Computed values

At the r2SCAN+rVV10 level, CsKPdCl6 (P312) shows a formation energy per atom of -1.36 eV/atom. According to r2SCAN meta-GGA, FePd5Al2 (Pbam) has a formation energy per atom of -0.61 eV/atom. According to r2SCAN meta-GGA, Fe3Al2Si4 (Cmcm) has a formation energy per atom of -0.25 eV/atom. According to r2SCAN meta-GGA, AuLi2 (Pnma, No. 62) has a formation energy per atom of -0.46 eV/atom. According to r2SCAN meta-GGA, CoRh4Pt (P4/mmm) has a formation energy per atom of 0.01 eV/atom. At the r2SCAN meta-GGA level, Cu3O5B (P21/c, No. 14) shows a formation energy per atom of -1.22 eV/atom. According to r2SCAN meta-GGA, Zn4Au5Ni (P4/mmm, No. 123) has a formation energy per atom of -0.16 eV/atom. According to r2SCAN meta-GGA, MnLa2N3 (P1, No. 1) has a formation energy per atom of -1.27 eV/atom. According to r2SCAN+U, CrGaCoO4 (P4122, No. 91) has a formation energy per atom of -2.02 eV/atom. According to r2SCAN meta-GGA, SnGa4Zn3La2 (P-4m2, No. 115) has a formation energy per atom of -0.52 eV/atom. At the r2SCAN+U level, SrCuCr2O8 (P-1) shows a formation energy per atom of -1.86 eV/atom. At the r2SCAN meta-GGA level, Sc6CSe3 (P21/c, No. 14) shows a formation energy per atom of -1.21 eV/atom. According to r2SCAN meta-GGA, Cd4Cs3F12 (Im-3m, No. 229) has a formation energy per atom of -2.53 eV/atom. At the r2SCAN meta-GGA level, Mn4V5P4 (I4/m, No. 87) shows a formation energy per atom of -0.67 eV/atom. According to r2SCAN meta-GGA, Ni4V3Si4 (Immm, No. 71) has a formation energy per atom of -0.54 eV/atom. According to r2SCAN+rVV10, Bi2ScRbCs2 (Ibam, No. 72) has a formation energy per atom of -0.68 eV/atom. At the r2SCAN meta-GGA level, KLiSeO3·2H2O (P1, No. 1) shows a formation energy per atom of -1.34 eV/atom. At the r2SCAN meta-GGA level, Zn2Pt8Si (C2/m, No. 12) shows a formation energy per atom of -0.40 eV/atom. At the r2SCAN meta-GGA level, CoCeH6 (R-3m, No. 166) shows a formation energy per atom of -0.44 eV/atom. According to r2SCAN+rVV10, NbTe2 (niobium ditelluride) (R-3m, No. 166) has a formation energy per atom of -0.54 eV/atom. According to r2SCAN+U, Ta2Mg2CuO8 (C2/c, No. 15) has a formation energy per atom of -2.79 eV/atom. In the lab, NaClO4 (Cmcm) shows a formation enthalpy of -383 kJ/mol (298 K). According to r2SCAN meta-GGA, NaClO4 (Pnma) has a formation energy per atom of -0.64 eV/atom. According to r2SCAN meta-GGA, AlY3Si3 (Cmcm, No. 63) has a formation energy per atom of -0.81 eV/atom. According to r2SCAN meta-GGA, CoIr (Pmmn) has a formation energy per atom of 0.06 eV/atom.